Computed values

[r²SCAN] K2NiP (P-6m2), (11-20) surface, no spin: surface formation energy = 0.44 J m-2
[r²SCAN] Pt3AlO2 (P-3m1, no. 164), (10-10) facet: surface formation energy = 1.61 J m-2
[r²SCAN] Ta5Re2Os8Al5 (I4/m), (301) surface: surface formation energy = 3.46 J m-2
[r²SCAN] Ca3Zn2S5 (Pnma, no. 62), (010) facet: surface formation energy = 0.78 J m-2